Simulation summary

- ramsdellite TiO2 in No. 62, Cu-for-Ti substitution, substituted fraction x = 1/8: PBE0 calculated widest gap near the Fermi level 2.744 eV, calculated gap between filled and empty levels 2.744 eV, net spin moment of the cell 1 μB, largest spin moment on one atom 0.668 μB [expt.: undoped TiO2 (phase not stated): band gap 3.0 eV (bulk)]